DFT results

When Hf₄AlC₂As (space group P6̄m2) (on the lattice of Hf4InC2As) is calculated with PBEsol, the calculated bandgap is 0.00 eV.

We ran r2SCAN+SOC on Ni₇PtSn₈ (space group P3̄m1) (-2.25% uniaxial strain along [1-100]) and found that its near-Fermi-level density of states (DOS, window half-width ≈ 0.4 eV) is 0.437 states/eV per atom.

When CBrN (space group Pmmn) is calculated with HSE06+D3, the cell volume per atom is 24.0 Å³/atom.

In the lab, Sr2MnGe2OS6 (tetragonal, P-421m) shows a band gap of 3.51 eV. We ran HISS on Sr₂MnGe₂OS₆ (space group P4̄2₁m) (no spin) and found that its calculated bandgap is 0.00 eV.

When Al₃GaBP₅ (space group Cm) (+2% uniaxial strain along [001]) is calculated with HSE06, the a-axis lattice constant is 19.40 Å, the b lattice parameter is 3.686 Å, the cell parameter along the c axis is 5.414 Å, the volumetric mass density is 2.825 g cm⁻³, the ⟨dNN⟩ is 2.217 Å and the minimum first-shell distance around B is 1.992 Å.

When WTiTe₄ (space group Cm) is calculated with LDA, the calculated bandgap is 0.00 eV.

When Ca₂AgPt₃ (space group R3̄m) is calculated with HSE06, the cell volume per atom is 19.4 Å³/atom.

We ran TPSS on Zr3TiSb2As2 (space group P3m1) (P3m1 order with 20% unlike pairs) and found that its near-Fermi-level density of states (DOS, window half-width ≈ 0.4 eV) is 0.377 states/eV per atom.

We ran SevenNet-l3i5 (machine-learned potential) on Ca5O4Se (space group C2/m) and found that its formation energy is -2.64 eV per atom.

When Nb₂Pt₃S₄Se₆ (space group P3m1) (on the lattice of V2Pt3S4Se6) is calculated with HSE06+D3(BJ), the near-Fermi-level density of states (DOS, window half-width ≈ 0.4 eV) is 0.261 states/eV per atom.

We ran N12 on Zr₃AlC (space group Pm3̄m) (+0.5% biaxial strain in the (001) plane) and found that its cell volume per atom is 18.1 Å³/atom.

When Ru3Ir2Ni2 (space group R-3m) is calculated with LDA, the near-Fermi-level density of states (DOS, window half-width ≈ 0.2 eV) is 1.291 states/eV per atom.